First-principles data

[rev-vdW-DF2//r²SCAN+rVV10] (101) face of α-cristobalite (SiO2) bearing 4.9 single silanols (≡Si–OH) per square nanometre, reaction O-SiH2I* + H → O-SiH2* + HI (ligand's removal by a hydrogen atom; following O-H* + SiH2I2 → O-SiH2I* + HI; the grafted Si is bonded to one O of the surface), simulation cell of area 1.63 nm² (remark: not checked against measurements): E_rxn (non-interacting reactants to non-interacting products) = 0.21 eV